Relaxed structures from a DFT study of interstitial C in In4AsP3 (P-43m)

They can include metastable forms and reference structures, such as a clean host or a free molecule. Learned potentials proposed many of the starting structures, and made any amorphous part.

A periodic cell (As6CIn24P18, charge +2), relaxed in r2SCAN+rVV10 with forces of up to 0.13 eV/Å left:
49
Lattice="-5.9341 -5.9341 5.9341 -5.9341 5.9341 5.9341 -5.9341 0 -11.8683" pbc="T T T"
In -7.388 -1.462 -10.371
In -7.497 1.437 -7.267
P -8.685 -2.812 -6.258
As -11.789 -0.042 -5.97
P -8.913 3.051 -5.927
As -6.045 -0.036 -5.75
In -10.333 -4.413 -5.457
In -13.127 -1.739 -4.492
In -10.316 1.49 -4.474
In -4.573 1.591 -4.354
In -7.535 -1.614 -4.288
C -10.379 -4.442 -3.288
P -14.662 -0.147 -3.096
P -3.078 -0.007 -3.036
P -11.753 3.034 -3.046
P -8.979 -0.037 -2.924
P -11.568 -3.279 -2.769
In -13.242 1.467 -1.724
In -4.426 -1.537 -1.502
In -7.479 1.513 -1.527
In -7.414 -4.327 -1.257
In -10.313 -1.466 -1.289
In -10.506 4.385 -1.287
As -5.942 0.001 -0.06
As -11.964 0.035 0.036
P -8.927 2.937 0.022
P -8.917 -2.927 0.185
In -4.417 1.535 1.369
In -10.376 1.48 1.538
In -7.485 4.407 1.534
In -7.365 -1.443 1.567
In -13.621 -1.268 1.594
P -5.843 -2.993 2.907
P -2.886 0.134 2.86
P -5.949 2.883 2.885
P -12.034 -2.823 2.976
P -8.891 0.014 2.99
P -11.903 2.891 3.029
P -15.18 0.314 3.243
In -7.523 -4.395 4.23
In -4.378 -1.386 4.233
In -10.375 -1.483 4.41
In -7.42 1.494 4.455
As -6.062 5.776 5.575
P -8.848 -2.962 5.848
P -8.85 2.987 5.942
As -11.867 -0.053 5.988
In -10.256 1.444 7.402
In -10.298 -1.614 10.154

A periodic cell (As6CIn24P18, charge +3, atomic moments summing to 0.5 μB), relaxed in r2SCAN+rVV10 with forces of up to 0.15 eV/Å left:
49
Lattice="-5.9341 -5.9341 5.9341 -5.9341 5.9341 5.9341 -5.9341 0 -11.8683" pbc="T T T"
In -7.422 -1.486 -10.361
In -7.535 1.39 -7.283
P -8.695 -2.825 -6.204
As -11.779 -0.022 -5.981
P -8.931 3.03 -5.957
As -6.006 -0.017 -5.785
In -10.331 -4.418 -5.384
In -10.321 1.497 -4.461
In -7.491 -1.583 -4.301
C -10.381 -4.454 -3.105
P -14.718 -0.104 -3.06
P -3.062 -0.005 -3.026
P -11.775 3.023 -3.049
P -8.948 -0.018 -2.949
P -11.565 -3.268 -2.809
In -13.259 1.479 -1.705
In -4.418 -1.529 -1.503
In -7.469 1.506 -1.515
In -7.369 -4.301 -1.272
In -10.259 -1.438 -1.312
In -10.513 4.35 -1.302
As -5.944 -0.012 -0.057
As -11.92 0.057 0.01
P -8.913 2.942 0.015
P -8.906 -2.932 0.159
In -4.45 1.525 1.391
In -13.495 -1.383 1.492
In -10.349 1.49 1.545
In -7.488 4.417 1.529
In -10.472 -4.348 1.575
In -7.365 -1.448 1.566
P -5.862 -2.997 2.919
P -2.922 0.103 2.86
P -5.962 2.898 2.893
P -12.005 -2.854 2.987
P -8.887 0.004 2.988
P -11.878 2.91 3.009
P -15.143 0.296 3.196
In -4.403 4.341 4.237
In -7.509 -4.409 4.252
In -4.387 -1.423 4.254
In -10.376 -1.478 4.405
In -7.431 1.5 4.445
As -6.063 5.787 5.645
P -8.888 -2.993 5.842
P -8.862 2.977 5.935
As -11.87 -0.054 5.976
In -7.351 -1.599 7.284
In -10.288 1.466 7.397

A periodic cell (As6CIn24P18, charge +2), relaxed in r2SCAN+rVV10 with forces of up to 0.45 eV/Å left:
49
Lattice="-5.9341 -5.9341 5.9341 -5.9341 5.9341 5.9341 -5.9341 0 -11.8683" pbc="T T T"
In -7.423 -1.491 -10.367
In -7.776 1.135 -7.056
P -8.814 -2.926 -5.955
As -11.811 0.049 -5.984
As -11.836 -5.856 -5.86
As -5.815 -0.02 -5.91
P -8.977 3 -5.88
In -10.147 -4.431 -4.437
In -7.331 -1.528 -4.406
In -10.401 1.514 -4.338
P -12.789 -2.982 -2.972
C -11.178 -2.976 -2.971
P -8.825 0.012 -3.019
P -2.958 -0.002 -2.95
P -5.95 2.946 -2.992
P -11.886 2.994 -2.946
In -10.144 -1.517 -1.51
In -4.41 -1.52 -1.509
In -13.326 1.485 -1.504
In -7.417 1.508 -1.486
In -10.309 4.402 -1.546
As -11.804 -0.074 -0.08
P -8.821 -3.006 0.02
As -5.907 -0.003 -0.002
P -8.89 2.959 -0.008
In -10.31 -4.388 1.547
In -13.32 -1.514 1.472
In -7.426 -1.47 1.511
In -10.344 1.474 1.469
In -4.481 1.542 1.539
In -7.463 4.45 1.49
P -3.039 -0.049 2.949
P -5.983 -2.974 2.971
P -14.748 -0.027 2.982
P -8.9 -0.003 2.964
P -11.821 2.921 2.97
P -5.965 3.01 2.968
In -7.435 -4.443 4.44
In -4.463 -1.599 4.421
In -10.41 -1.503 4.359
In -13.303 1.479 4.444
In -7.457 1.541 4.395
In -4.494 4.448 4.443
P -8.973 -2.994 5.884
P -8.881 2.98 5.946
As -11.83 -0.021 5.953
In -7.795 -1.132 7.078
In -10.4 1.575 7.431
P -8.972 0.064 8.944

A periodic cell (As12CIn48P36, charge +2), relaxed in r2SCAN+rVV10 with forces of up to 0.20 eV/Å left:
97
Lattice="5.9341 11.8683 5.9341 5.9341 5.9341 -11.8683 -5.9341 11.8683 -5.9341" pbc="T T T"
In 1.511 16.267 -13.402
As -0.003 11.875 -11.866
P -2.959 14.842 -11.864
P 2.974 14.847 -11.86
As 5.962 6.009 -11.786
As 0.059 17.76 -11.812
P 3.028 20.719 -11.844
In 4.084 10.732 -10.738
In 1.446 13.446 -10.377
In 4.45 16.309 -10.37
In 4.45 22.255 -10.36
In -1.511 16.272 -10.323
In 1.525 19.336 -10.313
P 5.028 8.906 -8.904
C 6.634 8.91 -8.909
P -2.971 11.879 -8.891
P 2.909 11.935 -8.878
P 0 14.858 -8.855
P 5.95 14.857 -8.898
P 2.99 17.798 -8.906
P 5.922 20.745 -8.926
P 0.013 20.775 -8.878
P 2.974 23.736 -8.909
P 5.937 26.689 -8.903
In 1.462 10.353 -7.458
In 7.376 22.253 -7.509
In 7.655 10.378 -7.436
In -1.493 13.356 -7.445
In 4.476 13.386 -7.444
In 1.551 16.304 -7.425
In 7.467 16.309 -7.441
In 4.428 19.311 -7.432
In 1.527 22.242 -7.431
In 4.417 25.246 -7.444
In 4.069 7.07 -7.077
As 5.973 11.793 -6.009
P -2.907 14.885 -5.956
P 8.837 20.74 -6.001
P -2.971 8.911 -5.933
P 2.902 8.93 -5.872
As 0.019 11.88 -5.923
P 3 14.818 -5.939
P 8.915 14.839 -5.936
As 0.061 17.828 -5.931
As 5.939 17.793 -5.942
P 2.983 20.778 -5.932
In -1.491 10.354 -4.455
In 7.452 13.342 -4.468
In 1.45 7.422 -4.366
In 4.476 10.358 -4.42
In -4.219 13.366 -4.439
In 1.542 13.375 -4.423
In -1.426 16.317 -4.442
In 4.433 16.297 -4.428
In 10.39 16.282 -4.431
In 1.539 19.339 -4.401
In 7.386 19.323 -4.42
In 4.413 22.248 -4.428
P 0.01 2.974 -2.987
P -2.961 5.935 -2.968
P 2.98 5.945 -2.957
P -0.004 8.933 -2.951
P 2.995 11.851 -2.981
P 0.031 14.83 -2.971
P 5.917 14.778 -3.009
P 8.825 17.736 -2.999
P -2.896 17.838 -3.009
P 2.983 17.799 -2.964
P 5.908 20.773 -2.966
P -2.904 11.842 -2.918
P 0.027 20.802 -2.948
In 1.521 4.407 -1.545
In 4.453 7.435 -1.492
In -1.521 7.478 -1.535
In 1.553 10.355 -1.504
In -1.424 13.359 -1.49
In 4.428 13.357 -1.502
In 7.374 16.209 -1.505
In 1.53 16.293 -1.509
In -1.466 19.341 -1.498
In 4.416 19.306 -1.496
In 1.502 22.273 -1.471
As 0.067 5.994 -0.053
P 3.001 8.897 0.007
As 0.061 11.851 0.014
As 5.947 11.868 0.001
P 2.984 14.835 -0.003
As 0.021 17.801 -0.01
As 5.943 17.799 -0.008
In 1.53 7.486 1.53
In 4.45 10.371 1.513
In 1.549 13.377 1.515
In 7.451 13.374 1.499
In 4.428 16.302 1.498
In 1.515 19.31 1.498
P 3.001 11.874 2.983
In 4.475 13.38 4.415

A periodic cell (As6CIn24P18, charge -1, atomic moments summing to 0.5 μB), relaxed in r2SCAN+rVV10 with forces of up to 0.24 eV/Å left:
49
Lattice="-5.9341 -5.9341 5.9341 -5.9341 5.9341 5.9341 -5.9341 0 -11.8683" pbc="T T T"
In -7.704 1.307 -7.406
In -10.452 4.506 -7.336
As -5.86 0.038 -6.04
P -8.818 -2.98 -5.933
P -8.99 2.946 -5.93
As -11.881 -5.832 -5.755
As -11.939 -0.03 -5.829
In -7.363 -1.449 -4.505
In -10.393 1.52 -4.389
In -10.092 -4.478 -4.287
P -12.601 -3.043 -3.04
C -10.899 -2.996 -3.002
P -8.724 0.147 -3.046
P -11.886 2.981 -2.962
P -2.962 -0.007 -2.948
In -10.086 -1.515 -1.72
In -10.296 4.414 -1.572
In -4.451 -1.526 -1.538
In -13.348 1.497 -1.513
In -7.34 1.598 -1.52
As -11.757 -0.107 -0.19
P -8.806 -2.952 -0.011
As -5.926 0.011 -0.001
P -8.872 2.971 -0.008
In -13.243 -1.623 1.34
In -10.276 -4.426 1.447
In -10.387 1.465 1.414
In -7.459 -1.453 1.526
In -7.432 4.426 1.531
In -1.564 -1.484 1.559
In -4.451 1.51 1.568
P -11.767 -2.97 2.891
P -14.613 -0.184 2.928
P -11.868 2.947 2.906
P -6.093 -2.963 3.035
P -3.196 -0.182 3.022
P -8.918 0.055 2.964
P -5.95 2.988 3.031
In -10.381 -1.472 4.381
In -13.347 1.477 4.403
In -7.513 -4.435 4.543
In -7.447 1.501 4.477
In -4.569 -1.658 4.566
P -9.022 -2.927 5.944
As -11.857 0.004 5.95
P -8.933 2.985 5.949
In -7.766 -1.306 7.487
In -10.49 1.635 7.464
P -9.113 0.181 8.989

A periodic cell (As6CIn24P18, atomic moments summing to 1 μB), relaxed in r2SCAN+rVV10 with forces of up to 0.18 eV/Å left:
49
Lattice="-5.9341 -5.9341 5.9341 -5.9341 5.9341 5.9341 -5.9341 0 -11.8683" pbc="T T T"
In -7.431 -1.44 -10.328
In -7.684 1.384 -7.324
P -8.771 -2.922 -5.972
As -5.861 0.072 -5.996
As -11.87 0.017 -5.894
P -8.97 3.008 -5.89
As -11.803 -5.813 -5.797
In -7.344 -1.433 -4.464
In -10.05 -4.38 -4.36
In -10.364 1.522 -4.37
P -12.564 -3.211 -3.255
P -8.789 0.075 -2.993
P -11.861 2.999 -2.965
C -10.923 -2.975 -2.901
P -2.945 0.006 -2.941
In -7.369 -4.416 -1.492
In -10.106 -1.528 -1.535
In -4.412 -1.513 -1.515
In -13.304 1.5 -1.523
In -7.385 1.569 -1.503
In -10.318 4.448 -1.546
As -11.768 -0.065 -0.102
As -5.905 0.022 -0.01
P -8.881 2.998 -0.008
P -8.764 -2.958 0.065
In -13.282 -1.537 1.439
In -10.282 -4.403 1.497
In -10.341 1.495 1.461
In -4.445 1.531 1.541
In -7.427 4.452 1.518
In -7.385 -1.45 1.556
P -11.825 -2.974 2.915
P -11.835 2.972 2.931
P -5.985 -2.982 3.019
P -14.666 -0.07 2.979
P -3.104 -0.09 3
P -8.883 0.041 2.971
P -5.933 3.01 2.997
In -10.4 -1.47 4.359
In -7.447 -4.439 4.503
In -4.492 -1.589 4.492
In -7.432 1.544 4.452
P -9.012 -2.953 5.867
As -11.826 0.015 5.961
P -8.874 3.018 5.96
In -7.702 -1.331 7.311
In -10.379 1.597 7.454
P -8.978 0.095 8.948
In -10.42 -1.433 10.419

A periodic cell (As6CIn24P18, charge +3, net moment 1 μB), relaxed in HSE06 with forces of up to 0.11 eV/Å left:
49
Lattice="-5.9341 -5.9341 5.9341 -5.9341 5.9341 5.9341 -5.9341 0 -11.8683" pbc="T T T"
In -7.505 1.584 -7.481
As -5.839 0.182 -6.052
P -8.903 2.997 -5.925
As -11.905 0.038 -5.845
P -8.564 -3.258 -5.524
In -10.641 -4.464 -4.487
In -7.375 -1.186 -4.496
In -10.318 1.545 -4.428
P -11.924 -2.937 -2.992
P -2.983 0.005 -3.002
P -8.904 0.05 -2.964
P -11.893 2.935 -2.986
P -14.853 -0.004 -2.945
In -10.275 -1.598 -1.607
In -13.316 1.391 -1.508
In -7.444 1.543 -1.542
In -7.391 -4.471 -1.233
In -4.2 -1.249 -1.228
In -10.62 4.136 -1.229
As -11.736 -0.099 -0.109
P -8.899 -2.949 0.039
As -6.017 0.022 0.027
P -8.86 2.941 0.046
In -13.286 -1.499 1.418
In -7.484 -1.502 1.545
In -1.534 -1.533 1.53
In -10.338 1.402 1.473
In -4.452 1.534 1.493
In -10.357 -4.349 1.558
In -7.426 4.398 1.567
C -13.717 1.902 1.845
P -14.489 0.462 2.613
P -12.284 2.675 2.633
P -2.963 0.012 2.949
P -5.97 -2.998 2.972
P -11.884 -2.931 2.978
P -8.898 0.002 3.013
P -5.932 2.942 2.996
In -4.722 -1.232 4.203
In -7.488 -4.421 4.443
In -10.357 -1.515 4.429
In -7.441 1.513 4.433
In -4.421 4.408 4.418
P -8.923 -2.971 5.932
As -6.031 5.844 5.863
As -11.803 -0.079 6.039
P -8.915 2.917 5.966
In -7.509 -1.506 7.445
In -10.361 1.496 7.497

A periodic cell (As6CIn24P18, charge +2), relaxed in HSE06 with forces of up to 0.19 eV/Å left:
49
Lattice="-5.9341 -5.9341 5.9341 -5.9341 5.9341 5.9341 -5.9341 0 -11.8683" pbc="T T T"
In -7.697 1.2 -7.203
As -11.815 0.012 -5.983
As -11.864 -5.931 -5.925
P -8.863 -2.986 -5.947
As -5.858 -0.042 -5.929
P -8.959 2.961 -5.908
In -10.25 -4.51 -4.47
In -7.383 -1.558 -4.439
In -10.411 1.509 -4.375
C -11.507 -3.247 -3.164
P -8.826 0.025 -3.034
P -2.957 -0.016 -2.981
P -11.877 2.984 -2.958
P -12.501 -2.314 -2.345
In -4.402 -1.508 -1.51
In -13.354 1.502 -1.535
In -7.398 1.519 -1.506
In -10.312 4.4 -1.542
In -10.025 -1.307 -1.3
P -8.823 -3.034 0.026
As -11.851 0.007 0.003
As -5.922 -0.016 -0.014
P -8.886 2.951 -0.018
In -10.343 -4.429 1.528
In -13.337 -1.555 1.491
In -7.412 -1.495 1.52
In -10.329 1.527 1.521
In -4.474 1.514 1.506
In -7.446 4.426 1.482
P -11.849 -2.983 2.949
P -3.017 -0.052 2.915
P -14.771 -0.045 2.949
P -5.953 -2.979 2.964
P -8.889 -0.006 2.957
P -11.839 2.957 2.974
P -5.953 2.971 2.95
In -7.427 -4.457 4.401
In -4.429 -1.583 4.41
In -10.374 -1.501 4.381
In -13.321 1.471 4.399
In -7.443 1.518 4.4
In -4.469 4.415 4.41
P -8.947 -3.026 5.875
As -11.851 -0.022 5.926
P -8.891 2.959 5.924
In -7.745 -1.237 7.115
In -10.405 1.549 7.405
In -7.43 4.405 7.417
P -8.967 0.044 8.905

A periodic cell (As6CIn24P18, charge +1, net moment 1 μB), relaxed in HSE06 with forces of up to 0.34 eV/Å left:
49
Lattice="-5.9341 -5.9341 5.9341 -5.9341 5.9341 5.9341 -5.9341 0 -11.8683" pbc="T T T"
In -7.732 1.186 -7.271
As -5.847 -0.003 -5.974
P -8.842 -2.96 -5.933
As -11.875 0.015 -5.914
P -8.942 2.979 -5.943
As -11.868 -5.851 -5.806
In -7.355 -1.497 -4.456
In -10.123 -4.484 -4.366
In -10.381 1.534 -4.398
P -8.773 0.093 -3.05
P -12.653 -2.975 -2.97
C -11.01 -2.974 -2.976
P -2.969 0.001 -2.958
P -11.876 2.984 -2.962
In -10.099 -1.467 -1.6
In -4.431 -1.517 -1.527
In -13.34 1.503 -1.506
In -7.377 1.55 -1.501
In -10.301 4.395 -1.547
As -11.79 -0.078 -0.126
P -8.825 -2.979 -0.019
As -5.923 -0.003 -0.005
P -8.876 2.962 -0.002
In -13.27 -1.567 1.422
In -10.361 1.474 1.449
In -10.304 -4.404 1.488
In -7.455 -1.463 1.511
In -1.53 -1.508 1.522
In -7.447 4.44 1.513
In -4.487 1.519 1.551
P -11.814 -2.977 2.936
P -11.841 2.94 2.933
P -6.048 -2.971 2.995
P -14.684 -0.11 2.963
P -3.137 -0.14 2.964
P -8.914 0.019 2.965
P -5.966 2.992 3.005
In -10.371 -1.495 4.401
In -13.313 1.479 4.417
In -7.465 1.517 4.437
In -7.477 -4.446 4.483
In -4.532 -1.63 4.487
In -4.516 4.472 4.486
P -8.918 2.98 5.942
P -8.967 -2.971 5.955
As -11.846 -0.011 5.951
In -7.776 -1.187 7.31
In -10.452 1.605 7.444
P -9.063 0.139 8.986

A periodic cell (As6CIn24P18, net moment 2 μB), relaxed in HSE06 with forces of up to 0.20 eV/Å left:
49
Lattice="-5.9341 -5.9341 5.9341 -5.9341 5.9341 5.9341 -5.9341 0 -11.8683" pbc="T T T"
P -8.927 -0.079 -8.784
In -10.379 -1.587 -7.359
In -7.483 1.531 -7.421
As -5.958 -0.008 -5.972
P -8.974 3.007 -5.969
P -8.906 -2.979 -5.855
In -10.433 -4.412 -4.412
In -7.439 -1.479 -4.411
In -10.385 1.522 -4.446
In -13.231 -1.33 -4.145
P -2.983 -0.069 -3.126
P -5.928 -2.949 -2.974
P -8.907 0.026 -2.979
P -11.898 3.005 -3.015
P -14.889 0.087 -2.888
P -11.8 -2.948 -2.832
In -7.424 1.557 -1.586
In -10.38 4.448 -1.563
In -4.402 -1.482 -1.546
In -13.381 1.589 -1.492
In -10.276 -1.483 -1.438
As -5.881 0.084 -0.065
P -8.911 2.978 -0.093
P -8.819 -2.972 0.006
As -11.867 0.04 -0.031
In -10.372 -4.425 1.427
In -13.436 -1.454 1.423
In -7.368 -1.44 1.441
In -7.417 4.395 1.385
In -1.54 -1.439 1.481
In -10.366 1.57 1.453
In -4.548 1.398 1.75
P -11.926 -2.948 2.806
P -5.86 -2.929 2.863
P -14.857 0.025 2.937
P -8.873 0.067 2.852
P -6.014 3.011 3.015
In -7.511 -4.37 4.114
In -10.333 -1.535 4.175
In -13.336 1.475 4.404
In -7.496 1.51 4.433
In -4.527 4.506 4.468
C -8.97 -2.977 5.008
As -11.773 -0.076 5.837
As -6.074 -5.79 5.875
As -5.966 -0.003 5.932
P -8.906 3.003 5.915
P -8.59 -3.221 6.641
In -10.34 1.494 7.364

A periodic cell (As6CIn24P18, charge -1, net moment 1 μB), relaxed in HSE06 with forces of up to 0.21 eV/Å left:
49
Lattice="-5.9341 -5.9341 5.9341 -5.9341 5.9341 5.9341 -5.9341 0 -11.8683" pbc="T T T"
In -7.498 -1.384 -10.045
P -9.01 0.137 -8.759
In -7.464 1.606 -7.401
In -10.439 4.34 -7.316
P -8.975 -2.961 -5.963
As -5.951 0.03 -5.954
P -8.941 2.949 -5.825
In -7.506 -1.483 -4.49
In -10.42 -4.437 -4.449
In -10.506 1.52 -4.404
P -5.959 -2.935 -3.093
P -2.949 0.044 -3.065
P -11.917 -2.932 -3.013
P -8.95 0.014 -3.004
P -14.922 -0.106 -2.822
P -11.833 3.007 -2.818
In -4.294 -1.614 -1.652
In -10.383 -1.507 -1.555
In -7.41 1.448 -1.533
In -13.433 1.503 -1.513
In -10.291 4.435 -1.431
P -8.911 -2.999 -0.11
As -5.832 -0.098 -0.101
As -11.907 -0.023 -0.039
P -8.813 2.956 0.009
As -0.112 -0.047 0.068
In -7.417 -1.578 1.363
In -10.392 1.507 1.42
In -4.421 1.501 1.428
In -7.358 4.509 1.439
In -10.368 -4.389 1.465
In -13.392 -1.49 1.531
P -8.95 -0.13 2.746
P -5.864 3.004 2.85
P -11.873 -2.963 2.964
P -6.027 -2.926 3.023
P -14.854 0.018 2.961
In -7.544 1.518 4.02
In -13.335 1.528 4.336
In -7.482 -4.446 4.434
In -10.346 -1.486 4.395
In -4.552 -1.438 4.51
C -8.869 2.869 5.05
P -8.907 -2.945 5.906
As -11.785 0.106 5.893
As -6.122 0.139 5.862
P -8.36 2.502 6.681
In -7.514 -1.425 7.431
In -10.411 1.5 7.668

A periodic cell (As6CIn24P18, charge +4), relaxed in HSE06 with forces of up to 0.16 eV/Å left:
49
Lattice="-5.9341 -5.9341 5.9341 -5.9341 5.9341 5.9341 -5.9341 0 -11.8683" pbc="T T T"
In -7.52 1.598 -7.477
As -5.822 0.21 -6.066
P -8.92 3.006 -5.913
As -11.909 0.046 -5.835
P -8.577 -3.263 -5.504
In -10.694 -4.484 -4.503
In -7.342 -1.164 -4.526
In -10.329 1.541 -4.417
P -11.928 -2.932 -2.998
P -8.882 0.045 -2.983
P -2.986 0.016 -3.003
P -11.907 2.945 -2.981
P -14.862 0.009 -2.935
In -10.228 -1.634 -1.654
In -13.265 1.344 -1.529
In -7.446 1.538 -1.532
In -7.373 -4.493 -1.195
In -4.176 -1.219 -1.2
In -10.634 4.132 -1.212
As -11.701 -0.138 -0.14
P -8.889 -2.949 0.037
As -6.025 0.023 0.03
P -8.858 2.951 0.056
In -13.243 -1.526 1.373
In -10.309 1.357 1.419
In -1.555 -1.528 1.536
In -4.46 1.531 1.492
In -10.359 -4.332 1.572
In -7.486 -1.491 1.552
In -7.426 4.403 1.585
C -13.727 1.884 1.84
P -14.505 0.465 2.622
P -12.309 2.66 2.625
P -5.982 -2.99 2.981
P -11.894 -2.917 2.996
P -8.907 0.015 3.021
P -2.967 0.023 2.955
P -5.932 2.94 2.997
In -4.741 -1.207 4.195
In -7.501 -4.409 4.447
In -10.349 -1.513 4.435
In -7.436 1.52 4.441
In -4.425 4.407 4.412
As -6.054 5.825 5.844
P -8.929 -2.968 5.943
P -8.915 2.916 5.969
As -11.782 -0.091 6.059
In -7.519 -1.493 7.443
In -10.367 1.523 7.508

A periodic cell (As6CIn24P18, charge -2), relaxed in HSE06 with forces of up to 0.22 eV/Å left:
49
Lattice="-5.9341 -5.9341 5.9341 -5.9341 5.9341 5.9341 -5.9341 0 -11.8683" pbc="T T T"
In -7.418 -1.425 -10.338
In -7.424 1.766 -7.676
P -8.815 -2.71 -6.211
As -6.102 0.039 -5.986
P -8.901 3.047 -5.954
As -11.975 -0.072 -5.814
In -10.397 -4.377 -5.342
In -10.353 1.518 -4.531
In -7.495 -1.472 -4.371
In -13.091 -1.806 -3.901
C -9.906 -4.974 -3.319
P -3.073 0.018 -3.052
P -11.076 -3.812 -2.961
P -8.968 0.046 -2.961
P -11.797 3.023 -3.021
P -5.999 -2.98 -2.924
In -10.637 -1.535 -1.734
In -13.339 1.576 -1.604
In -4.461 -1.491 -1.521
In -7.479 1.521 -1.531
In -7.416 -4.375 -1.303
In -10.42 4.353 -1.313
P -9.015 -2.862 -0.025
As -11.931 0.049 0
As -5.99 0.002 -0.027
P -8.903 2.89 0.109
In -10.46 -4.413 1.403
In -4.418 1.556 1.354
In -7.537 -1.47 1.497
In -13.411 -1.452 1.558
In -10.42 1.473 1.57
In -7.446 4.421 1.556
P -5.988 -2.879 2.943
P -2.991 0.114 2.877
P -5.924 2.906 2.935
P -11.882 -2.946 2.967
P -8.93 0.027 3.029
P -14.716 -0.14 3.339
In -7.62 -4.319 4.301
In -4.517 -1.284 4.326
In -10.359 -1.513 4.477
In -7.421 1.5 4.496
As -6.145 5.839 5.589
P -8.895 3.028 5.936
P -8.821 -2.854 5.977
As -11.815 0.001 6.042
In -10.346 1.591 7.488
P -8.879 0.079 8.848
In -10.316 -1.502 10.224

A periodic cell (As6CIn24P18, charge +2, net moment 2 μB), relaxed in HSE06 with forces of up to 0.14 eV/Å left:
49
Lattice="-5.9341 -5.9341 5.9341 -5.9341 5.9341 5.9341 -5.9341 0 -11.8683" pbc="T T T"
In -7.428 -1.5 -10.359
In -7.502 1.432 -7.34
P -8.715 -2.82 -6.186
As -11.791 -0.027 -5.968
P -8.93 3.012 -5.947
As -6.002 -0.025 -5.831
In -10.337 -4.41 -5.325
In -10.323 1.494 -4.447
In -7.47 -1.542 -4.315
C -10.379 -4.462 -3.117
P -14.728 -0.1 -3.043
P -3.053 0.006 -3.025
P -11.803 2.995 -3.037
P -8.932 -0.001 -2.935
P -11.573 -3.251 -2.77
In -13.274 1.477 -1.667
In -4.423 -1.513 -1.506
In -7.461 1.52 -1.505
In -10.289 -1.455 -1.364
In -10.471 4.364 -1.369
In -7.399 -4.335 -1.348
As -5.944 -0.006 -0.041
As -11.912 0.052 0.023
P -8.917 2.944 0.022
P -8.901 -2.934 0.123
In -4.439 1.516 1.413
In -10.462 -4.363 1.538
In -7.396 -1.464 1.548
In -13.481 -1.405 1.494
In -7.483 4.428 1.514
In -10.359 1.503 1.551
P -5.873 -2.989 2.913
P -2.932 0.079 2.875
P -5.96 2.908 2.895
P -11.979 -2.865 2.983
P -8.889 0.006 2.988
P -11.877 2.937 3.009
P -15.125 0.267 3.213
In -7.499 -4.41 4.26
In -4.399 -1.433 4.266
In -4.402 4.337 4.261
In -10.37 -1.477 4.415
In -7.431 1.499 4.439
As -6.056 5.79 5.662
P -8.882 -2.998 5.857
P -8.87 2.977 5.929
As -11.87 -0.032 5.966
In -7.356 -1.599 7.313
In -10.294 1.465 7.401

A periodic cell (As6CIn24P18, charge +2), relaxed in HSE06 with forces of up to 0.12 eV/Å left:
49
Lattice="-5.9341 -5.9341 5.9341 -5.9341 5.9341 5.9341 -5.9341 0 -11.8683" pbc="T T T"
In -7.398 -1.468 -10.376
In -7.497 1.433 -7.262
P -8.694 -2.815 -6.253
As -11.789 -0.032 -5.973
P -8.923 3.039 -5.929
As -6.027 -0.03 -5.756
In -10.335 -4.406 -5.412
In -13.147 -1.717 -4.516
In -10.325 1.491 -4.457
In -7.523 -1.602 -4.302
In -4.559 1.583 -4.338
C -10.379 -4.452 -3.262
P -14.671 -0.145 -3.095
P -3.067 -0.014 -3.03
P -11.766 3.034 -3.041
P -8.971 -0.038 -2.927
P -11.575 -3.281 -2.783
In -13.255 1.469 -1.721
In -4.431 -1.532 -1.5
In -7.474 1.514 -1.527
In -7.41 -4.325 -1.262
In -10.305 -1.473 -1.294
In -10.498 4.383 -1.291
As -5.946 0.003 -0.054
As -11.951 0.04 0.021
P -8.924 2.936 0.022
P -8.916 -2.934 0.182
In -4.418 1.53 1.386
In -10.377 1.483 1.541
In -7.478 4.41 1.522
In -7.371 -1.443 1.566
In -13.601 -1.285 1.555
P -5.852 -2.991 2.911
P -2.887 0.127 2.866
P -5.949 2.894 2.888
P -12.033 -2.824 2.969
P -8.894 0.014 2.989
P -11.903 2.899 3.024
P -15.162 0.298 3.222
In -7.518 -4.4 4.241
In -4.382 -1.392 4.239
In -10.376 -1.489 4.404
In -7.421 1.499 4.447
As -6.057 5.786 5.593
P -8.857 -2.969 5.851
P -8.857 2.982 5.936
As -11.859 -0.048 5.98
In -10.263 1.45 7.408
In -10.305 -1.603 10.163

A periodic cell (As6CIn24P18), relaxed in HSE06 with forces of up to 0.12 eV/Å left:
49
Lattice="-5.9341 -5.9341 5.9341 -5.9341 5.9341 5.9341 -5.9341 0 -11.8683" pbc="T T T"
P -8.972 -0.098 -8.769
In -7.487 1.546 -7.468
As -5.967 0.008 -6.003
P -8.94 2.998 -5.951
P -8.944 -2.929 -5.835
In -10.467 -4.395 -4.421
In -7.448 -1.446 -4.42
In -10.397 1.532 -4.448
In -13.451 -1.176 -4.068
P -3.015 -0.147 -3.229
P -8.906 0.047 -2.986
P -11.899 3.017 -3.001
P -11.872 -2.889 -2.909
P -14.985 0.253 -2.76
In -4.393 -1.526 -1.596
In -7.402 1.568 -1.617
In -10.362 4.457 -1.564
In -10.303 -1.491 -1.494
In -13.366 1.66 -1.423
As -5.889 0.036 -0.121
P -8.891 2.964 -0.115
P -8.827 -2.978 -0.047
As -11.866 0.028 -0.04
In -7.365 4.374 1.328
In -10.379 -4.414 1.393
In -7.396 -1.454 1.414
In -10.356 1.554 1.43
In -13.389 -1.467 1.462
In -1.566 -1.448 1.503
In -4.531 1.328 1.66
P -8.836 0.087 2.842
P -11.826 -2.916 2.868
P -5.978 -2.945 2.916
P -14.861 0.03 2.917
P -11.87 2.975 2.914
P -5.919 3.008 2.946
In -7.595 -4.53 4.113
In -10.148 -1.551 4.271
In -13.318 1.461 4.373
In -7.437 1.543 4.403
In -4.541 -1.581 4.539
In -4.51 4.496 4.503
C -8.889 -3.099 5.167
As -11.724 -0.068 5.814
As -6.092 -5.828 5.888
P -8.906 2.995 5.901
As -6.031 0.014 5.987
P -8.341 -3.281 6.754
In -10.405 1.559 7.386
